First-principles data

PBEsol gives a Cl-for-Al substitution in Ni2Al3 (P-3m1) (Al 2d site) (remark: not checked against measurements) a formation energy above that of the most favorable Cl site, at the Ni-rich extreme where the formation energy of a native defect falls to zero of 0.35 eV, a formation energy above that of the most favorable Cl site, at the Al-rich extreme where the formation energy of a native defect falls to zero of 1.87 eV and a defect formation energy relative to the lowest-energy Cl site, with chemical potentials halfway between their extremes of 1.11 eV.
LAK on r2SCAN geometries gives an O atom (bonded to 3 Ga; 2.96 Å from the defect) at interstitial H (charge +1; as a hydroxyl; nearest metals Ga at 2.4 Å, Ga at 2.6 Å, Ga at 2.6 Å, Ga at 2.8 Å and Ga at 3.4 Å) in amorphous Ga-Zn-O with Ga:Zn = 5:1 (remark: such values missed their lab check; a learned potential made the glass; includes a lasting rearrangement of the glass) an oxygen-17 quadrupolar coupling C_Q of 4.30 MHz.
DD-PBE0 on HSE06 geometries predicts that a defect pair of a N-for-O substitution and interstitial H in α-Al2O3 (R-3c) (charge -1, spin 1/2, about C1 symmetry, nucleus: N with 4 Al at 1.82 to 1.89 Å, part of the defect, 3.55 Å from the atom with the most spin) (remark: this charge is never the stable one) has a ¹⁴N isotropic hyperfine coupling constant of -0.13 MHz, a dipolar hyperfine coupling T of ¹⁴N (A∥ = A_iso + 2T) of 0.09 MHz, a ¹⁴N nuclear quadrupole coupling constant of -0.61 MHz and a local spin population from Voronoi analysis of -0.001 electrons.
DD-PBE0 on HSE06 geometries gives a defect pair of substitutional In and substitutional Zn in Si-I (charge 0, spin 1/2, about Cs symmetry, nucleus: Si with 3 Si at 2.32 to 2.36 Å and 1 In at 2.54 Å, 4.56 Å from the atom with the most spin, mean of 2 alike) (remark: the cell is far too small for this state; the isotropic part lacks core polarization) an isotropic hyperfine constant a(²⁹Si) of -5.89 MHz and an anisotropic ²⁹Si hyperfine constant b (A∥ = a + 2b) of -5.76 MHz.
ωB97M-V//ωB97X-D3(BJ) predicts that an intermediate in the gas-phase ligand metathesis TiCl4 + Al(C2H5)3 → Ti(C2H5)Cl3 + Al(C2H5)2Cl (singlet, both breaking and forming bonds present) (remark: not checked against measurements) has an enthalpy change from the free reactants at 298 K of -47.1 kJ mol⁻¹.
rev-vdW-DF2//r2SCAN+rVV10 gives the reaction GeCl2(g) + H* → GeHCl2* (insertion in a surface bond) at a surface Ge atom on H-covered Ge(110) (1.36 nm² supercell) (remark: not checked against measurements) an E_ads of the unreacted molecule (negative = bound) of -0.57 eV and a product energy referenced to the separated reactants of -0.80 eV.
optB88-vdW//rev-vdW-DF2 gives CHCHCHCHC on the mixed aluminum/nickel-terminated NiAl (110) surface (remark: the same calculation in rev-vdW-DF2 missed its lab check) a formation energy w.r.t. CH4(g) + H2(g) of 6.28 eV.
PBEsol gives interstitial O at the Σ5 (210)[001] symmetric tilt grain boundary in fcc Cu (one O atom per 0.14 nm² of boundary, pulled along its normal at 0 K with the lateral lattice held, 30-site bicrystal 3.6 Å across at its narrowest with boundaries 12 Å apart) (remark: not checked against measurements; the boundary with O gave way in part first, so it may depend much on the loading steps) a theoretical tensile strength change compared with the solute-free boundary of -40.5 %.
PBE0-D3(BJ) on r2SCAN+rVV10 geometries gives one CO2 molecule in bond-switch-generated a-SiO2 of normal density (in the ring of 8 Si and 8 O atoms forming one cell's bottleneck, centred 2.42 Å from the nearest atom of the undisturbed network, closest approach 2.63 Å (O to O)) (remark: not checked against measurements; the glass is a bond-switching model) a bottleneck energy of the easiest permeation path through the glass, relative to the permeant in vacuum of 0.20 eV and a diffusion barrier (highest point on the lowest-barrier path through the glass, relative to the lowest-energy site) of 0.68 eV.
rev-vdW-DF2 predicts that the reaction CH3CH2CH2CH* → CH3CH2CH2C* + H* on Ni/Si-terminated NiSi(111) (remark: not checked against measurements) has a reaction energy at infinite separation of the adsorbed species of 0.04 eV.
r2SCAN-D4//ωB97X-D3(BJ) predicts that gaseous MoCp2F2 (name: bis(cyclopentadienyl)difluoromolybdenum) (remark: not checked against measurements; an electronic state is unsure) has a vertical detachment energy of the rearranged anion of 2.35 eV.
LAK on r2SCAN geometries gives an In atom (with a share of the trapped electrons; neighbours O at 2.07, 2.22, 2.32, 2.58 and 2.60 Å; nearest metal Ga at 2.69 Å; 1.82 Å from the defect) at an O vacancy (charge 0; the missing O was bonded to 2 In and 1 Ga; nearest metals Ga at 1.2 Å, In at 1.8 Å, In at 2.6 Å, Ga at 3.3 Å and Zn at 3.6 Å) in amorphous InGaZnO4 with a low mass density of 5.53 g cm⁻³ (remark: such values missed their lab check, which had only other elements; a learned potential made the glass) a C_Q(¹¹⁵In) of -387 MHz and an electric-field-gradient (EFG) asymmetry η of 0.65.
detailed balance with unit sticking on optB88-vdW//rev-vdW-DF2 predicts that BHCl2 on Mo(111) (remark: the same calculation in rev-vdW-DF2 missed its lab check on binding energies) has a log10(kd/s⁻¹) for desorption at 200 °C of -9.4, a log10(kd/s⁻¹) for desorption at 300 °C of -4.9 and a log10(kd/s⁻¹) for desorption at 400 °C of -1.7.
r2SCAN gives an O atom (bonded to 3 In and 1 Zn; 3.63 Å from the defect) at an O vacancy holding two H (charge +2; as one H on metal and a hydroxyl; the missing O was bonded to 2 In and 1 Zn; nearest metals Zn at 1.9 Å, In at 2.0 Å, In at 2.3 Å, In at 3.2 Å and In at 3.4 Å) in amorphous In-Zn-O with In:Zn = 1:1 (remark: not checked against measurements; a learned potential made the glass; without the cell's charged background, about 0.2 eV higher per unit of positive charge; with the core hole its sign may differ) an initial-state O 1s core-level binding energy shift relative to the O average in the defect-free film of 0.20 eV and an O 1s binding energy shift in the initial-state approximation, relative to the same atom without the defect of 0.28 eV.
r2SCAN gives an O atom (neighbours Ga at 1.83 Å (which has 4 O), Ga at 1.85 Å (4 O), Zn at 1.99 Å (5 O); 2.86 Å from the defect) at an O vacancy holding one H (charge +1; as H on metal; the missing O was bonded to 1 In, 2 Ga and 1 Zn; nearest metals Zn at 1.9 Å, In at 2.0 Å, Ga at 2.4 Å, Ga at 2.9 Å and Ga at 3.2 Å) in a-In–Ga–Zn–O with cation ratio In:Ga:Zn = 1:2:1 (remark: such values missed their lab check; a learned potential made the glass; includes a lasting rearrangement of the glass) an oxygen-17 quadrupolar coupling C_Q of 5.62 MHz and an electric-field-gradient (EFG) asymmetry η of 0.25.
harmonic transition-state theory on RPBE//rev-vdW-DF2 predicts that splitting of CH3N(C)CH2CN(CH)CH3* into co-products CH3N(C)CH2C* and CH3NCH* on the (111) face of nickel has a log10 of the forward rate constant in s⁻¹ at 200 °C of 7.7, a log10 of the forward rate constant in s⁻¹ at 300 °C of 8.6, a log10 of the forward rate constant in s⁻¹ at 400 °C of 9.3 and a log10 of the reverse rate constant in s⁻¹ at 300 °C, per site at unit coverages of 0.1.
PBE0-D3(BJ)/SMD//B3LYP-D4 gives Si-Si bond cleavage in Si(OH)3-SiH3 (a cluster model of silicon) by F⁻ in aqueous solution (no further explicit waters, etchant at 1 mol/L, associative path) (remark: this method missed its lab check; with so few waters the separated reactants lie too high, so the etchant seems too reactive) a ΔG‡ at 25 °C (maximum rise in G from the reactants or any prior minimum) of 27.4 kJ mol⁻¹ and a decadic logarithm of the Eyring–Polanyi rate per bond in s⁻¹ at 25 °C with etchant at 1 mol dm⁻³ of 8.0.
scalar-relativistic Hartree-Fock gives a pair of neutral Xe and Os atoms in vacuum (pair energy minus the sum of the isolated-atom energies, lowest state found) (remark: not checked against measurements) an interaction energy at a separation of 0.4 Å of 8719.6 eV, an interaction energy at a separation of 0.45 Å of 6058.6 eV, an interaction energy at a separation of 0.5 Å of 4363.4 eV, an interaction energy at a separation of 0.6 Å of 2433.9 eV, an interaction energy at a separation of 0.7 Å of 1412.9 eV and an interaction energy at a separation of 0.8 Å of 844.6 eV.
HISS gives H_i near the Al2O3/Al0.25Ga0.75N(0001) interface (Ga-face (0001) Al0.25Ga0.75N/amorphous Al2O3 interface 1, 1.2 Å on the a-Al2O3 side, bonded to 1 O in charge state +1, to 1 Al in charge state -1) (remark: one site in one model; a metastable level in HSE06; the H stays a proton, with its electrons on the stack's own atoms; the same calculation in HSE06 missed its lab check) a (+1/0) charge transition level above the VBM of Al0.25Ga0.75N of 4.40 eV.
optB88-vdW//rev-vdW-DF2 predicts that the reaction SiHBr2* → SiBr2* + H* on Si-terminated C54-TiSi2(111) (remark: not checked against measurements) has a reaction energy at infinite separation of the adsorbed species of -0.07 eV.
PBE0-D3(BJ) gives the gas-phase reaction Si(OMe)3(OtBu) → Si(OH)(OMe)3 + Me2C=CH2 (remark: not checked against measurements) a reaction enthalpy ΔHr at T = 298 K of 66.8 kJ mol⁻¹ and a reaction entropy at a temperature of 298 K and a pressure of 1 bar of 191 J/(mol K).
LDA + Kubo-Greenwood on PBEsol geometries gives randomly placed interstitial H atoms in Al3Sc (Pm-3m) (5.8 per 100 lattice sites, begun on the site that a learned potential chose, atoms at rest, averaged over directions) (remark: not checked against measurements; the interstitials may not be on their most stable site; another site could change it twofold or more) a ρ0 of 20.4 μΩ·cm and a concentration-normalised residual resistivity of the defects of 3.5 μΩ cm per % of sites.
rev-vdW-DF2 predicts that CCHCHCCHO* → CHCCHCHC* + O* on Rh(211) has a transition-state C–O bond length for the bond being broken of 1.95 Å, a TS imaginary mode frequency with a frozen slab (absolute value) of 440 cm⁻¹, a net charge on the adsorbate at the saddle point (Bader partitioning) of -1.15 e and a ZPVE correction to the forward barrier height of -0.06 eV.
ωB97X-D3(BJ) gives gaseous SiMe2(OtBu) (name: (tert-butoxo)dimethylsilicon) a Hirshfeld charge on Si of 0.31 e, a net charge on each methyl ligand from Hirshfeld population analysis of -0.08 e, a Hirshfeld charge q(OtBu) of -0.13 e, a Hirshfeld atomic spin population of silicon of 0.70, a Hirshfeld spin density on each methyl ligand of 0.08 and a Hirshfeld spin population of the tert-butoxy group of 0.12.